Calculated properties

Calculations on CaBi₂O₆ in P3̄1m, trigonal (+1% biaxial strain in the (10-10) plane, other dimensions held) with DFT-PBEsol yield a strain energy E_s of 1.296 meV atom⁻¹ and an average of the two in-plane principal stresses (tension taken as positive) of 1.798 GPa.

With DFT-r2SCAN, we obtain for cubic perovskite TlNiF3 in Pm-3m (+2% biaxial strain in the (110) plane, other dimensions held) a strain energy E_s of 6.755 meV atom⁻¹ and an average of the two in-plane principal stresses (tension taken as positive) of 3.788 GPa.

With GFN1-xTB (tight binding), we obtain for WS₃ in Pm3̄m, cubic (+1% uniaxial strain along [111]) (remark: doubtful: the k-mesh, or the interpolation on it, may be too coarse) a strain energy E_s of 0.606 meV atom⁻¹ and a uniaxial tensile stress (negative in compression) of 0.746 GPa.

With rev-vdW-DF2, we obtain for LiH₃O₂ in C2/m, monoclinic (+1.5% biaxial strain in the (001) plane) a strain energy E_s of 0.336 meV atom⁻¹ and an average of the two in-plane principal stresses (tension taken as positive) of 0.826 GPa.